film of Pt(111) on trigonal GeO2(10-11) by r²SCAN+rVV10 → shortest nearest-neighbor distance across the interface 1.97 Å
Zn8TeSe7(111) surface (P-4m2) by DFT-r2SCAN → surface energy 0.4 J m-2
SiO2(001) [I-42d]/P2O5(100) heterojunction, coincidence cell 2 by r²SCAN+rVV10 with HSE06 band edges → band offset VBM(SiO2) − VBM(P2O5) -0.559 eV, band offset CBM(SiO2) − CBM(P2O5) -0.339 eV
HfS3/PtSTe heterobilayer by r²SCAN+rVV10 → interface binding energy 16.3 meV Å⁻², interlayer distance d 3.59 Å, interface dipole energy 0.0221 eV
film of Sc4C3(110) on GaAs(110) by r²SCAN+rVV10 → interface separation energy 2.04 J m-2, shortest nearest-neighbor distance across the interface 1.92 Å, interface dipole potential -1.76 eV
film of SrF2(111) on tetragonal ZrO2(101) by r²SCAN+rVV10 → interface separation energy 0.989 J m-2, shortest nearest-neighbor distance across the interface 2.11 Å, interface dipole potential -1.29 eV
film of cubic GeTe(100) on SnF3(100) by r²SCAN+rVV10 → interface separation energy 0.217 J m-2, shortest nearest-neighbor distance across the interface 2.49 Å, interface dipole potential -0.0498 eV
MgI2/PdSe2 heterobilayer by r²SCAN+rVV10 → interface binding energy 10.8 meV Å⁻², interlayer distance d 3.53 Å, interface dipole energy -0.132 eV
film of CaZrO3(001) on BaSnO3(110), coincidence cell 2 by r²SCAN+rVV10 → interface separation energy 3.08 J m-2, shortest nearest-neighbor distance across the interface 2.07 Å, interface dipole potential -0.431 eV
film of PtSi(011) on NdTe(100) by r²SCAN+rVV10 → interface separation energy 1.65 J m-2, shortest nearest-neighbor distance across the interface 2.80 Å, contact potential across the interface 1.96 eV
film of Pt(111) on ZnO2H2(010) by r²SCAN+rVV10 (remark: this method failed a lab check: work of separation) → interface separation energy 1.38 J m-2
HfC(100) on a monoclinic HfZrO4(001) [ferroelectric hafnia (100)] substrate by r²SCAN+rVV10 with HSE06 band edges (remark: this method failed a lab check: a barrier's change between two metals on one substrate) → Schottky barrier to the conduction band 2.15 eV, Schottky barrier to the valence band 3.57 eV
Ba2Zn3As2O2 (I4/mmm) by DFT-r2SCAN → compression modulus 70 GPa
film of TaSi2(10-11) on Ru(0001), coincidence cell 2 by r²SCAN+rVV10 → interface separation energy 4.52 J m-2, shortest nearest-neighbor distance across the interface 2.30 Å, contact potential across the interface -0.0825 eV
film of CaPtF6(11-20) on SnO2(101) by r²SCAN+rVV10 → interface separation energy 0.923 J m-2, shortest nearest-neighbor distance across the interface 2.16 Å, interface dipole potential -0.592 eV
VNi9Al2 (P4/mmm) by DFT-r2SCAN → ρ 8.04 g/cc, formation energy ΔE_cp relative to the most competing phases -2 meV/atom, cohesive energy 4.85 eV atom⁻¹, electronic DOS g(E_F) 0.50 per eV per atom